YMgCo2Ni2 (space group Imm2, orthorhombic) by DFT (r2SCAN) → net spin moment 0.6 μ_B/atom
Lu(OH)Br2 (space group P-1, triclinic) by r2SCAN+D4 → net spin moment 0.0 μ_B/atom
NbVF6 (space group I4/mmm, tetragonal) by r2SCAN+U+rVV10 → net spin moment 0.0 μ_B/atom
SrCu3Sn4O12 (space group Im-3) by DFT (r2SCAN) → net spin moment 0.1 μ_B/atom
LiSc2CoSi2 (space group P-62m) by DFT (r2SCAN) (remark: the magnetic order is undecided) → net spin moment 0.0 μ_B/atom
Tl2CdSiTe4 (space group I-42m, tetragonal) by DFT (r2SCAN) → net spin moment 0.0 μ_B/atom
MgHgF4 (space group Cmmm, orthorhombic) by DFT (r2SCAN) → net spin moment 0.0 μ_B/atom
PtAu3 (space group R-3m, rhombohedral) by DFT (r2SCAN) → net spin moment 0.0 μ_B/atom
LiTaW3B5 (space group P-1, triclinic) by DFT-PBE → net spin moment 0.0 μ_B/atom
Cs2TlGaF6 (space group Fm-3m, cubic) by hybrid DFT (HSE06) → net spin moment 0.0 μ_B/atom
CuCrO4 (copper(II) chromate) (space group Cmcm, orthorhombic) by r2SCAN+U → net spin moment 0.0 μ_B/atom
LiCuGe (space group Fmmm) by DFT (r2SCAN) → net spin moment 0.0 μ_B/atom
alpha-cristobalite GeO2 (space group P41212) by DFT-PBE → net spin moment 0.0 μ_B/atom
LiYSi (space group P-62m, hexagonal) by DFT (r2SCAN) → net spin moment 0.0 μ_B/atom
La3Pt4Zn4 (space group Immm, orthorhombic) by DFT-PBE → net spin moment 0.0 μ_B/atom
K4ScCr2F12 (space group I4_1, tetragonal) by r2SCAN+U → net spin moment 0.0 μ_B/atom